Computed values

According to r2SCAN, tetragonal Be2CaN2 in I4/mcm has a G_Hill of 71.75 GPa, a Hill-averaged Young's modulus of 179.6 GPa, an elastic modulus C11 of 296.5 GPa, an elastic modulus C12 of 223.4 GPa and an elastic modulus C13 of 24.71 GPa.
At the PBEsol level, tetragonal CuTi5 in P4/mmm shows a bulk modulus B of 123 GPa.
According to HISS+SOC, Ta2WMo in P4/mmm has a computed band gap E_g of 0.00 eV.
According to PBEsol, orthorhombic Au2S4SiZn in Pmn21 (under biaxial strain of -3.6% in the (001) plane, other dimensions fixed) has a lowest Γ-point phonon frequency excluding acoustic modes (imaginary reported as negative) of -31.58 1/cm.
According to r2SCAN, tetragonal GaInTi2 in P4/mmm has a volume of 17.2 Å³/atom.
According to r2SCAN, monoclinic AgSSeY in P21 has an ε_s of 17.1.
At the optB88-vdW level, monoclinic GeLa4O18SiTi4 in Cm (remark: doubtful: it includes the strain energy of another functional's geometry) shows a mixing energy relative to La2Ti2SiO9 and La2Ti2GeO9 in the C2/m structure of -0.666 meV/atom.
At the r2SCAN+D3(BJ) level, monoclinic Ag2Hf2NbO10P in C2 (remark: doubtful: it includes the strain energy of another functional's geometry) shows a ΔE_f of -2.58 eV/atom.